formula; space group; system; method; ionization energy [eV]
chalcopyrite Ga0.5Al0.5As; -; (102) facet; r²SCAN+rVV10; 5.42
ludwigite-type Ni2GaO2(BO3); -; (201) facet; r²SCAN+U; 5.66
Cs2HfTe3O12; R-3m; (01-12) facet; DFT (r2SCAN); 5.97
Ruddlesden-Popper barium orthostannate; I4/mmm; (001) facet; DFT (r2SCAN); 3.84